compound; space group; case; method; remark; result
low quartz (SiO2); -; C substitutional on O next to a F substitutional on O, spin-polarized, total moment 1 μB at charge state +2 and 0 μB at charge state +1, not the lowest-energy structure but a metastable one at charge state +1; DD-r2SCAN; "one charge is never the lowest (negative U); a lower electronic state was found; the pair isn't bound at some charges; one vibration describes it poorly; other motions may carry the capture; such barriers missed their lab check, and real ones can be far lower"; Marcus-theory energy barrier to hole capture, initial charge +1 0.37 eV
m-HfO2; -; Ti substitutional on Hf next to a vacancy on the O sublattice, 3-coordinate O site, mean O–Hf bond length 2.08 Å, spin-only moments 0 μB (charge +2) and 1 μB (charge +1); HISS; such barriers missed their lab check, and real ones can be far lower; Marcus barrier height for electron trapping at the defect with charge +2 0.98 eV
ordered Hf0.5Zr0.5O2; Pc; N substitutional on O, O site, CN = 2 Hf + 2 Zr, ⟨d⟩ = 2.19 Å, M = 1 μB (q = +4) and 0 μB (q = +3); DD-r2SCAN; "it has rearranged away from the named sites; one charge is never the lowest (negative U); the host also self-traps holes; such barriers missed their lab check, and real ones can be far lower"; Marcus-theory energy barrier to hole capture, initial charge +3 0.00 eV